First-principles data

| Crystal | Space group | Case | Functional | Remark | Formation energy [eV/atom] |
|---|---|---|---|---|---|
| AlGaPAs | P3m1 | 3 + 3 superlattice | DFT-LDA | doubtful: it includes the strain energy of another functional's geometry | -0.44 |
| orthorhombic HfNb2TiSi8 (hafnium niobium titanium silicide) | Amm2, orthorhombic | - | SevenNet-l3i5 (machine-learned potential) | - | -0.53 |
| monoclinic Zr3Hf3C2N2 | Pm, monoclinic | 1 + 1 superlattice | DFT-LDA | - | -1.29 |
| monoclinic intermetallic FeCuNi2 | P2/m, monoclinic | - | SevenNet-0 (machine-learned potential) | - | 0.04 |
| hexagonal intermetallic LaCeCu2Sn2 | P-6m2, hexagonal | 2 + 2 superlattice | DFT (PBEsol) | - | -0.52 |
| Co2NiPdSi3Ge | Pm | 2 + 2 superlattice | DFT (PBE) | - | -0.44 |
| trigonal Sn4S4Se3Te | P3m1, trigonal | - | r2SCAN+rVV10 | doubtful: it includes the strain energy of another functional's geometry | -0.45 |
| tetragonal Pd2CoNiSi4 (palladium cobalt nickel silicide) | P4mm, tetragonal | 1 + 1 superlattice | DFT (PBEsol) | - | -0.53 |
| tetragonal InBSb2 | P-4m2, tetragonal | - | DFT (PBE) | - | 0.39 |
| orthorhombic Sc4AlGaN6 (scandium aluminum gallium nitride) | Pmmm, orthorhombic | 1 + 1 superlattice | DFT (PBE) | - | -1.40 |
| LaPd2GaSb | P4/nmm | 1 + 1 superlattice | DFT (PBE) | - | -0.90 |
| ZrTe2 (zirconium telluride) | - | 2D slab | PBE+D3(BJ) | - | -0.73 |